Simulation summary

Formula, Case, Theory, Remark, "Solution energy (rutile GeO2 consumed, monoclinic ZrO2 formed) [eV per Ge]"
polar o-phase (Pca21) ZrO2 (001) film with 6 layers of metal ions and vacuum on both sides, "polar axis c, 1×2 cell, with 2 × (OH⁻ added on the positive face and H⁺ added on the negative face), doped with 1 Ge for Zr per 53 Å² cell, dopants in the middle layers", r²SCAN on r²SCAN+rVV10 geometries, not checked against measurements, 0.709